Simulation summary

Formula & Case & Functional & Remark & Result \\
\hline
clean Ru(0001) surface & reaction C2H5O* + H2O → EtOH + OH* at a full inhibitor layer of ethanol (bound by EtOH → C2H5O* + ½ H2; 5.7 per nm²), cell footprint 1.57 nm², gas pressure set to 10 Pa & transition-state theory on rev-vdW-DF2//r²SCAN+rVV10 & r2SCAN+rVV10 missed its lab check on layers' densities and losses; a barrierless path may exist; includes a rearrangement of the surface & k_B T² d ln k/dT for the reaction from the adsorbed state at 250 °C 0.15 eV; log10 of the rate constant from the adsorbed state in s⁻¹ at 250 °C 11.2 \\
methylated amorphous SiO2 (a model of SiOCH), with 2.8 Si-CH3 and 1.4 OH per nm² & reaction O-H* + Ru(tmm)(CO)3 → O-Ru(CO)3(tmm·H)* (Ru(tmm)(CO)3 = tricarbonyl(trimethylenemethane)ruthenium), 1.45 nm² cell, gas at 10 Pa & transition-state theory on HSE06-D3(BJ)//r²SCAN+rVV10 & r2SCAN+rVV10 missed its lab check on sticking probabilities; one patch of a glass that a learned potential made; the saddle may be that of another motion; the slab may have a lower form & k_B T² d ln k/dT for the reaction from the adsorbed state at 250 °C 1.11 eV; log10 of the rate constant from the adsorbed state in s⁻¹ at 250 °C 2.2; log k_b (base 10, backward reaction, s⁻¹) at 250 °C 1.5; lg(r_f / s⁻¹) per site, reverse reaction excluded, T = 250 °C -5.4 \\
amorphous Si3N4 with 4.3 NH2 and 4.3 NH per nm² & reaction [CH3O3S]* + Ru(tmm)(CO)3 → [CH3O3S]Ru(tmm)(CO)2* + CO (Ru(tmm)(CO)3 = tricarbonyl(trimethylenemethane)ruthenium) at a full inhibitor layer of methanesulfonic acid (bound by MeSO3H + NH2* → CH3SO3* + NH3; 3.4 per nm²), less one molecule per cell,, 1.16 nm² cell, gas at 10 Pa & transition-state theory on r²SCAN+rVV10 & not checked against measurements; an unconfirmed saddle; its edge-sharing tetrahedra may be unusually reactive; one patch of a glass that a learned potential made; the slab has a lower form; with estimated vibrations & k_B T² d ln k/dT for the reaction from the adsorbed state at 250 °C 1.91 eV; base-10 logarithm of the Arrhenius A factor for reaction from the adsorbed precursor state in s⁻¹ at 250 °C 13.5; log10 of the rate constant from the adsorbed state in s⁻¹ at 250 °C -5.0; log k_b (base 10, backward reaction, s⁻¹) at 250 °C 8.2; log10 γ (γ = reaction probability per collision) at 250 °C -17.2 \\
amorphous Al2O3 with 7.2 OH/nm² & reaction [C2H5O]* + Mo(NtBu)2(NMe2)2 → NMe2* + [C2H5O]Mo(NtBu)2(NMe2) (Mo(NtBu)2(NMe2)2 = bis(tert-butylimido)bis(dimethylamido)molybdenum) at a full inhibitor layer of ethanol (bound by EtOH + OH* → C2H5O* + H2O; 5.4 per nm²), less one molecule per cell,, cell footprint 1.11 nm², gas pressure set to 10 Pa & transition-state theory on r²SCAN+rVV10 & not checked against measurements; crowded by its periodic images; from a constrained structure, not a true saddle; one patch of a glass that a learned potential made; the constraint may raise the top; the slab has a lower form; with estimated vibrations & k_B T² d ln k/dT for the reaction from the adsorbed state at 250 °C 1.77 eV; base-10 logarithm of the Arrhenius A factor for reaction from the adsorbed precursor state in s⁻¹ at 250 °C 8.1; log10 of the rate constant from the adsorbed state in s⁻¹ at 250 °C -9.0 \\